Task: estimate the MACE-MPA-0 (machine-learned potential) result for Ag6Ti2HfMg3 (Cmmm) (uniaxial strain ∥ [100]: +2%) (remark: doubtful: it relaxed to a cell whose proportions differ from the given one's by over 8%).
Answer: energy relative to the unstrained cell 1.521 meV/atom and uniaxial stress, positive in tension 1.331 GPa

Q: What does DFT-PBEsol give for AlScY2O6 (R-3) (uniaxial strain ∥ [0001]: +0.8%)?
A: The energy relative to the unstrained cell is 0.408 meV/atom and the uniaxial stress, positive in tension is 1.780 GPa.

Q: What does PET-MAD-S 1.6 (machine-learned potential) give for Sn3TiS7Se (R3m) (uniaxial strain ∥ [0001]: -2%)?
A: The energy relative to the unstrained cell is 2.669 meV/atom and the uniaxial stress, positive in tension is -1.817 GPa.

Q: What does PET-OMAD-S (machine-learned potential) give for Cd3Ag3Mg2 (P-6m2) (+1.6% axial strain along [1-100] at fixed cross-section)?
A: The energy relative to the unstrained cell is 1.511 meV/atom and the uniaxial stress, positive in tension is 1.625 GPa.

Task: estimate the DFT (r2SCAN) result for MoTa7 (I4/mmm) ((001) biaxial strain, ε = +1%) (remark: doubtful).
Answer: energy relative to the unstrained cell 2.213 meV/atom

Task: estimate the PET-OMat-S (machine-learned potential) result for TaScBa2O6 (P4/mmm) (uniaxial strain ∥ [001]: -1%).
Answer: energy relative to the unstrained cell 0.886 meV/atom and uniaxial stress, positive in tension -2.000 GPa

Q: What does Tersoff (force field) give for 21R-SiC (R3m) (-1% uniaxial strain along [1-100])?
A: The energy relative to the unstrained cell is 1.461 meV/atom and the uniaxial stress, positive in tension is -4.521 GPa.

Q: What does DFT-PBEsol give for ordered RbCuS0.5Te0.5 (Amm2) (uniaxial strain ∥ [010]: -1.5%)?
A: The energy relative to the unstrained cell is 0.690 meV/atom and the uniaxial stress, positive in tension is -0.286 GPa.

Q: What does SevenNet-0 (machine-learned potential) give for Sc2IrCoGa4 (Amm2) (+2% biaxial strain in the (001) plane, other dimensions held)?
A: The energy relative to the unstrained cell is 10.43 meV/atom and the mean in-plane stress, positive in tension is 4.841 GPa.

Task: estimate the DFT-PBEsol result for Cd2PbSTe2 (Imm2) ((001) biaxial strain, ε = +1%).
Answer: energy relative to the unstrained cell 0.574 meV/atom and mean in-plane stress, positive in tension 0.276 GPa

Task: estimate the MACE-MPA-0 (machine-learned potential) result for ZnCa4O5 (I4) ((001) biaxial strain, ε = +0.5%).
Answer: energy relative to the unstrained cell 0.465 meV/atom and mean in-plane stress, positive in tension 1.096 GPa

Q: What does MACE-MPA-0 (machine-learned potential) give for Cu2PdTe6 (P-31m) ((0001) biaxial strain, ε = +1%)?
A: The energy relative to the unstrained cell is 1.326 meV/atom and the mean in-plane stress, positive in tension is 0.868 GPa.